First-principles data

Within LAK on r2SCAN geometries, an O atom (bonded to 4 Zn; 3.93 Å from the defect) at an O vacancy holding one H (charge +1; as H on metal; the missing O was bonded to 1 In and 2 Zn; nearest metals Zn at 1.7 Å, Zn at 1.7 Å, Zn at 2.8 Å, In at 3.0 Å and In at 3.3 Å) in amorphous In-Ga-Zn oxide (In:Ga:Zn = 1:1:4) (remark: such values missed their lab check; a learned potential made the glass; includes a lasting rearrangement of the glass; the sign means little, as η is near 1) is found to have a NQCC C_Q for ¹⁷O of -2.59 MHz.